DFT results

formula; space group; theory; energy above competing phases [meV/atom]
CuSeCl5; C2; r2SCAN+U+rVV10; 100